## 4H-SiC, chlorine–nitrogen complex (Cl_C–N_i), 4H, charge state -1, S = 1/2, hexagonal C site, approximately Cs symmetry
PBEsol on HSE06 geometries results
integrated spin density summed over all C sites: 0.37 electrons
integrated spin density summed over all Cl sites: 0.02 electrons
integrated spin density summed over all N sites: 0.01 electrons
integrated spin density summed over all Si sites: 0.61 electrons